First-principles data

With r2SCAN with HSE06 band edges, we obtain for substitutional Mg on the La site in alpha-La2W2O9 (Wyckoff site 2i, x = 0.34, y = 0.85, z = 0.74) (remark: further charges may be stable) a (+3/+1) transition level above the valence band of 0.89 eV, a (+3/+1) transition level below the conduction band of 3.60 eV, a (0/-1) acceptor level above the valence band of 1.22 eV and a (0/-1) acceptor level below the conduction band of 3.27 eV.